First-principles data

- gas-phase reaction Mo(PhMe)2 → Mo(cyclo[C(CH2)CHCHCHCHCH])(PhMe) + H: a collision-limit estimate on r²SCAN-D4//PBE0-D3(BJ) with Lindemann falloff (remark: not checked against measurements) log10 of an upper bound on the rate constant in s⁻¹ (300 °C, in 100 Pa of N2) -14.0
- CNH2* on C-precovered Rh(111), 4.0 C nm⁻², A = 1.01 nm²: rev-vdW-DF2 net Bader charge on the adsorbate -0.02 e, work function change on adsorption -0.97 eV, highest harmonic wavenumber of the adsorbate 3526 cm-1
- antimony–iodine neutral-atom pair in isolation, lowest state found, E(AB) − E(A) − E(B): scalar-relativistic r²SCAN (remark: not checked against measurements) interaction energy (2.4 Å apart) -1.847 eV
- amorphous InGaZnO4 with a low mass density of 5.24 g cm⁻³, O atom (bonded to 1 Ga and 2 Zn; to 1 In and 2 Zn without the defect; 2.41 Å from the defect) at an O vacancy (charge +2; the missing O was bonded to 2 Ga and 1 Zn; nearest metals Ga at 1.8 Å, Ga at 2.0 Å, Zn at 2.3 Å, Zn at 3.0 Å and Zn at 3.7 Å): r2SCAN meta-GGA (remark: such values missed their lab check; a learned potential made the glass; includes a lasting rearrangement of the glass) quadrupole coupling C_Q of ¹⁷O 4.47 MHz, field-gradient asymmetry η 0.50
- diamond cubic Si (No. 227), Zn-F pair (Zn_Si–F_i), charge 0, Cs symmetry, local vibrational mode: the only one, mainly a stretch of Si-F: r2SCAN meta-GGA share of the mode's kinetic energy (on the defect's F) 0.64, share of the mode's kinetic energy (on a Si 1.64 Å from the defect's F) 0.36, angle of the motion from a ⟨111⟩ direction (for the defect's F) 9 degrees
- Ca-Hf co-doped wurtzite GaN with 16.7% Ca and 16.7% Hf on the cation sites, (0001) epitaxial film, 0% biaxial strain, alloy modeled by one Ga32Ca8Hf8N48 SQS: r²SCAN+rVV10 effective coordination number of Ga 3.9, mean bond length of Ga 1.962 Å, effective coordination number of Ca 4.0, mean bond length of Ca 2.287 Å, effective coordination number of Hf 4.0, mean bond length of Hf 2.048 Å
- zinc blende Si0.5Ge0.5, P-vacancy pair (PGe–VSi), an ordered alloy, charge -2, spin 1/2, about Cs symmetry, nucleus: Ge with 3 Si at 2.42 to 2.47 Å, with the most spin, mean of 2 alike: PBEsol on HSE06 geometries net spin on the atom (in its Voronoi cell) 0.146 electrons
- amorphous oxide with a metal composition of In:Ga:Zn = 3:1:2, O atom (bonded to 1 In, 1 Ga and 2 Zn; 3.16 Å from the defect) at an O vacancy holding one H (charge -1; as H on metal; the missing O was bonded to 2 In, 1 Ga and 1 Zn; nearest metals Ga at 1.9 Å, Zn at 1.9 Å, In at 2.1 Å, In at 2.3 Å and In at 3.7 Å): r2SCAN meta-GGA (remark: such values missed their lab check; a learned potential made the glass; metals trap two of the electrons, and in HSE06 such forms are almost never as stable as charge +1; the sign means little, as η is near 1) quadrupole coupling C_Q of ¹⁷O 3.10 MHz, field-gradient asymmetry η 0.92
- gas-phase reaction TiCl(NH2)⁻ → Ti(NH2)⁻ + Cl: ωB97M-V//ωB97X-D3(BJ) (remark: not checked against measurements) dissociation energy at 0 K 5.24 eV
- 4H-SiC, Cd substitutional on Si (CdSi), at a hexagonal (h) Si lattice site, total spin moment 3 μB in the +1 charge state and 2 μB in the 0 charge state: HSE06 + one-dimensional multiphonon theory (remark: other routes probably dominate; depends on where the coupling is taken; such values missed their lab check badly, and real capture can be far faster) direct multiphonon capture cross-section at 300 K (hole capture at charge 0) 1e-17 cm², direct multiphonon capture cross-section at 150 K (hole capture at charge 0) 1.3e-17 cm², direct multiphonon capture cross-section at 450 K (hole capture at charge 0) 9.4e-18 cm², direct multiphonon capture coefficient at 300 K (hole capture at charge 0) 9.3e-11 cm³/s, activation energy of the capture cross-section near 300 K (hole capture at charge 0) -0.01 eV
- amorphous SiO2 with 2.1 OSiMe3/nm² and 2.1 OH/nm², band of the rock of CH3 bonded to Si (mixed with the antisymmetric Si-C stretch of CH3 bonded to Si; the 2nd highest in wavenumber of 3 such; 6 modes per cell), simulation cell of 1.5 nm²: rev-vdW-DF2 (remark: not checked against measurements; one small patch, and a learned potential made the glass) infrared intensity (per cell, field normal to the surface) 36 km/mol
- uncovered (0001) face of ruthenium, O atom (bonded to O, and to Ru of the surface) of intact adsorbed O2, at a coverage of 0.99/nm²: RPBE ΔSCF on r²SCAN+rVV10 geometries (remark: at best metastable, as a reacted form is lower) core-level O 1s binding energy (from the Fermi level, calibrated to one measured line) 530.34 eV